| crystal | space group | theory | remark | result |
|---|---|---|---|---|
| triclinic ThFeI5Br | P1 | r2SCAN+U+rVV10 | - | formation enthalpy -1.04 eV atom⁻¹ |
| Li2EuBe2Si2 | R-3m | r2SCAN+rVV10 | the magnetic order is undecided | magnetic moment per atom 0.00 μB/atom |
| BaZr(BO3)2 | R-3 | DFT (r2SCAN) | - | density ρ 4.37 g/cc; energy above the lowest-energy combination of other phases -29 meV atom⁻¹; cohesion energy 6.89 eV atom⁻¹ |
| orthorhombic calcium hafnium oxide | Pnma | DFT (PBEsol) | - | thermal pressure coefficient at room temperature (PBEsol) 4.04 MPa/K |
| KAg2SbS4 | I222 | r2SCAN+rVV10 | - | density ρ 4.25 g/cc; cohesion energy 3.28 eV atom⁻¹ |
| trigonal Fe2KF6 | P-31m | r2SCAN+rVV10 | - | volume 15.2 Å3/atom |
| Ta3W4Al | Imm2 | DFT (PBE) | - | formation enthalpy -0.04 eV atom⁻¹ |
| URe2 | Cmcm | DFT (PBE) | - | largest site-resolved magnetic moment 0.32 μB; saturation magnetization 0.07 T; magnitude of the spin polarisation P at the Fermi energy 14 %; magnetic energy difference ΔE = E_other − EFM (lowest-energy other order) 2 meV per magnetic atom |